First-principles data

Q: What does PW91 give for Zn2ZrTiO6 (C2/m) (remark: doubtful: the cell and its end members may not have kept one structure)?
A: The excess enthalpy over a mechanical mixture of C2/m ZnZrO3 and C2/m ZnTiO3 is 18.86 meV atom⁻¹.